First-principles data

PET-MAD-S 1.6+D3(BJ) (machine-learned potential) run on Ge4TeS3Se4 in P1 (remark: doubtful: the cell and its end members may not have kept one structure) finished: energy of mixing from GeSSe and GeTeSe in the P21/c structure = 11.89 meV/atom